hexagonal Mg3IrIn3Ge2 [No. 189] | r2SCAN | formation enthalpy: -0.22 eV/atom
tetragonal V14MoRh [No. 123] | r2SCAN | V 3d contribution to N(E_F) in states per eV per V atom: 1.22 | Mo 4d contribution to N(E_F) in states per eV per Mo atom: 0.48 | Rh 4d contribution to N(E_F) in states per eV per Rh atom: 0.31
rhombohedral AuSn2S [No. 166] | r2SCAN | shortest Au–Sn distance: 2.84 Å | shortest Sn–S distance: 2.86 Å
tetragonal Sc2MgNb [No. 123] | r2SCAN | ratio of absorption cross-section to particle volume for a small sphere suspended in water at wavelengths of 400 to 700 nm: 18 μm²/μm³ | ratio of absorption cross-section to particle volume for a small sphere suspended in water at wavelengths of 700 to 1350 nm: 4.9 μm²/μm³
triclinic Ag2HF3 [No. 2] | r2SCAN | volume per atom: 12.6 Å^3/atom
tetragonal Ti5B2Sb [No. 140] | r2SCAN | ħω_p: 2.22 eV | rms electron group velocity at E_F: 1.80 ×10⁵ m/s | ρλ: 20.6 ×10⁻¹⁶ Ω m² | smallest intraband plasma frequency: 2.14 eV | maximum plasma frequency: 2.27 eV | ρ_0λ along the best axis: 20.2 ×10⁻¹⁶ Ω m²
cubic Ca6Sn2NH [No. 225], 119Sn Mössbauer spectroscopy | r2SCAN | Sn isomer shift relative to CaSnO3 or SnO2: 1.69 mm/s | Mössbauer quadrupole splitting of tin: 0.00 mm/s
orthorhombic CdCr2SeS3 [No. 44] | r2SCAN | opposite-spin valence band edge below the VBM: 0.06 eV | opposite-spin CBM relative to the overall CBM: 0.06 eV
rhombohedral La2RhSe [No. 166] | r²SCAN+rVV10 | Se 4p electron count per atom (filled states): 4.5 | E_F-referenced center of mass of the occupied Se 4p partial DOS: -3.75 eV
monoclinic MnFeOTe [No. 11] | r2SCAN | volume per atom: 19.0 Å^3/atom
trigonal KLiCeBr6 [No. 163] | r²SCAN+rVV10 | formation enthalpy: -1.80 eV/atom
Sc6InS4 [Cmcm] | r2SCAN | DOS at the Fermi level: 0.53 per eV per atom